the gas-phase dissociative ionization e⁻ + InMe3(PH3) → InMe2(PH3)⁺ + CH3 + 2 e⁻ was studied in r²SCAN-D4//ωB97X-D3(BJ) (remark: not checked against measurements), where its minimum energy thermochemically required for the reaction at 0 K equals 7.79 eV.
a parallel bilayer of boron phosphide on MoS2 in AbA Ca stacking (sites lettered from the bottom, anions in capitals, strained to a common lattice) was studied in RPA@PBEsol on r²SCAN+rVV10 geometries (remark: not checked against measurements; sensitive to the layer spacing, which this method didn't relax), where its energy relative to AbA Bc stacking equals 33.13 meV per unit cell.
Within r²SCAN ΔSCF on r²SCAN+rVV10 geometries, a Ti atom (bonded to 4 Cl, and to O of the surface) of intact adsorbed TiCl4 on bare, unpassivated (-111) surface of the monoclinic polymorph of HfO2 (coverage 0.76 per nm²) (remark: not checked against measurements; less sure, as electrons probably drifted into a level that the hole pulls down; less sure for a transition metal in a compound) is found to have a Ti 2p3/2 BE shift from Ti with 4 bonded Cl neighbors in TiCl4 vapor of -1.53 eV and a screening term in ΔEB(Ti 2p3/2) relative to Ti bound to 4 Cl in TiCl4(g) of -1.46 eV.
Within PBEsol on rescaled r²SCAN geometries, a free-standing 0.64 nm thick (100) film of TiN (space group Fm-3m) (3 atomic layers, with 5.6 N atoms/nm² adsorbed in an ordered layer on the top face, 300 K, current along [011]) (remark: not checked against measurements) is found to have a ballistic Landauer conductance per width of 7.36 G₀/nm, a ballistic conductance per unit cross-sectional area of 0.904 ×10¹⁵ S/m², an area-normalized ballistic conductance relative to bulk of 0.712, a conductivity normalised by its bulk value at the same constant τ of 0.580 and a ballistic conductance normalized to the clean-film value in the same crystallographic direction of 0.756.
Within ωB97X-D3(BJ), the TS of the protolysis TaCl5(g) + H2O2(g) → Ta(OOH)Cl4(g) + HCl(g) (singlet path) is found to have an imaginary frequency magnitude of 544 cm⁻¹ and a Hirshfeld charge of the first reactant fragment of 0.03 e.
Within RPBE//rev-vdW-DF2, the reaction Al(EtCp)Cl* → AlCl* + (EtCp)* on Al/Co-terminated CoAl(110) is found to have a transition-state energy relative to the adsorbed reactant of 0.51 eV.
CH3CHCO on Co(0001) was studied in detailed balance with unit sticking on optB88-vdW//rev-vdW-DF2 (remark: the same calculation in rev-vdW-DF2 missed its lab check on binding energies), where its log₁₀ of the desorption rate coefficient in s⁻¹ at 200 °C equals 1.7, its log₁₀ of the desorption rate coefficient in s⁻¹ at 300 °C equals 4.5 and its log₁₀ of the desorption rate coefficient in s⁻¹ at 400 °C equals 6.5.
the substitution step from [SiO(OH)3]⁻ to [Si(C2H2O3)(OH)3]⁻ in water (C2H4O3 consumed, H2O released) (ligand, in any protonation state: glycolate) was studied in ωB97M-V/SMD//B3LYP-D4 with no outer waters (remark: not checked against measurements, and ωB97M-V/SMD's mean absolute error on binding constants is 8.1 log units), where its decimal logarithm of the equilibrium constant K at 25 °C equals 9.8 and its standard Gibbs free energy of reaction at 25 °C equals -55.9 kJ mol⁻¹.
Within RPBE, SiH3(ads) on bare cubic-phase TaN(100), distorted (coverage 0.65 per nm², intact) (remark: the same calculation in r2SCAN+rVV10 missed its lab check; the thin slab distorts; the surface is metastable, as it has a lower form; at best metastable, as a reacted form is lower in r2SCAN+rVV10) is found to have an energy of adsorption, negative when adsorption is favorable of -2.28 eV.
Within PBE0-D3(BJ)//ωB97X-D3(BJ), the gas-phase dissociative electron attachment e⁻ + n-C3F7OCH3 → C2F5 + CH3OCF2⁻ (rearranged) (parent molecule: heptafluoropropyl methyl ether) (remark: not checked against measurements) is found to have a minimum energy thermochemically required for the reaction at 0 K of -0.09 eV.
the gas-phase dissociative electron attachment e⁻ + SnF4(NMe3) → SnF3(NMe3)⁻ (as loosely held pieces) + F was studied in ωB97M-V//ωB97X-D3(BJ) (remark: not checked against measurements), where its minimum energy thermochemically required for the reaction at 0 K equals 1.57 eV.
the reaction cyclo[C(C)CHCHCHCH]* + O* → cyclo[C(C)CCHCHCH]* + OH* on Ir(111) was studied in r²SCAN+rVV10//rev-vdW-DF2 (remark: not checked against measurements), where its ΔE of reaction with adsorbates at infinite separation equals 0.63 eV.